Computed values

bare GaN(10-10) slab, etch step PF3(g) → F (on 1 Ga) + PF2 (on 1 Ga and 1 N), with the surface's Ga-N formed, and Ga-N parted (PF3 breaking its P-F bond), 0.99 nm² supercell
functional: HSE06-D3(BJ)//r2SCAN+rVV10
remark: not checked against measurements; the path starts from an adduct; the saddle covers only a later part of the step
intrinsic activation barrier (referenced to the adsorbed reactants): 0.05 eV
transition-state energy minus the sum of the isolated reactant energies: -0.69 eV
largest energy rise from any state to a later one on the reaction profile (overall barrier): 0.05 eV

amorphous In-Ga-Zn-O (In:Ga:Zn = 3:2:1), Ga atom (bonded to 4 O; 3.48 Å from the defect) at an O vacancy (charge +2; the missing O was bonded to 1 In, 2 Ga and 1 Zn; nearest metals Zn at 2.4 Å, Ga at 2.5 Å, In at 2.8 Å, Ga at 2.9 Å and Ga at 3.5 Å)
functional: LAK on r2SCAN geometries
remark: such values missed their lab check; a learned potential made the glass
⁷¹Ga quadrupolar coupling constant C_Q: 3.3 MHz

(100) face of bare copper, ordered monolayer of the carboxylic acid C12H22O2 (R-COOH → RCOO* + ½ H2, R = undec-10-enyl), 2-molecule cell, 5.26 molecules/nm²
functional: rev-vdW-DF2
remark: this kind of calculation missed its lab check; such tilts were far too large
mean tilt angle θ of the tails relative to the surface normal: 32 degrees

dissociation of adsorbed RuOF4 into adsorbed RuF4 and O on Zn-precovered Ru(0001) (15.7 Zn atoms per nm²), 1.02 nm² surface supercell
functional: harmonic transition-state theory on RPBE//rev-vdW-DF2
remark: the barrier may be far too high, as the path may not begin at the reactant's lowest pose; may be too fast, as any rise to the separated fragments isn't counted
log10 of the reaction probability per incident gas molecule at 300 °C: 0.0

amorphous oxide of In and Zn in the atomic ratio 5:1, O atom (bonded to 1 In and 3 Zn; 3.26 Å from the defect) at an O vacancy with one H 2.3 Å away (charge -1; as H on metal; the missing O was bonded to 1 In and 2 Zn; the metals nearest to the vacant site are Zn at 1.5 Å, Zn at 1.6 Å, In at 1.8 Å, In at 3.0 Å and In at 3.7 Å)
functional: r²SCAN
remark: not checked against measurements; a learned potential made the glass; it may ionize in a larger cell; metals trap two of the electrons, and in HSE06 such forms are almost never as stable as charge +1; without the cell's charged background, about 0.2 eV higher per unit of positive charge; with the core hole its sign may differ
O 1s binding energy shift in the initial-state approximation, relative to the O mean in the pristine film: 0.07 eV
O 1s binding energy shift without final-state effects, relative to the same atom in the absence of the defect: 0.05 eV

cubic indium monophosphide (space group F-43m), native P interstitial (P_i), overall spin moment 0 μB when the defect charge is +3, 1 μB when it is +2
functional: r2SCAN + one-dimensional multiphonon theory with HSE06 coupling
remark: one charge is never the lowest (negative U); one vibration describes it poorly; such values missed their lab check badly, and real capture can be far faster
σp(T = 300 K) for direct multiphonon capture of a hole at a defect of charge +2: 9.5e-20 cm²

zincblende gallium monophosphide, Zr dopant on a Ga site (Zr_Ga), overall spin moment 0 μB when the defect charge is +1, 1 μB when it is 0
functional: DD-r2SCAN
mass-weighted lattice relaxation ΔQ between the +1 and 0 charge states: 1.11 amu^½ Å
peak atomic displacement for the +1/0 charge-state pair: 0.04 Å

amorphous oxide of Ga and Zn in the atomic ratio 1:5, O atom (of a hydroxyl; neighbours Zn at 1.92 Å (which has 4 O), Zn at 1.95 Å (4 O); H at 0.991 Å; 0.99 Å from the defect) at interstitial H (charge +1; as a hydroxyl; nearest metals Zn at 2.5 Å, Zn at 2.5 Å, Zn at 2.6 Å, Zn at 2.8 Å and Zn at 2.9 Å)
functional: r2SCAN with half a core hole
remark: such values missed their lab check; a learned potential made the glass; includes a lasting rearrangement of the glass
defect-induced shift of the same atom's O K-edge onset: 1.73 eV
E_centroid(with defect) − E_centroid(without defect) for the same atom's O K-edge absorption: 1.27 eV